Computed values

bare silicon (100) with p(2×2) dimer buckling, recoil ejection of Si from the surface, kick 25° from the outward normal at a random open azimuth to the Si atom, which has 3 Si-Si bonds to the surface and is outermost, 1.18 nm² cell at 0 K
functional: r2SCAN molecular dynamics
remark: this method missed its lab check on differences between elements' cohesive energies; from the kinematics of one elastic head-on hit from behind, so not a sputtering threshold
minimum He ion energy needed to transfer the threshold recoil energy: 21.3 eV
minimum Ne ion energy needed to transfer the threshold recoil energy: 9.56 eV
minimum Ar ion energy needed to transfer the threshold recoil energy: 9.60 eV
minimum Kr ion energy needed to transfer the threshold recoil energy: 12.4 eV
minimum Xe ion energy needed to transfer the threshold recoil energy: 16.0 eV
minimum incident electron energy to transfer the threshold recoil energy: 108 keV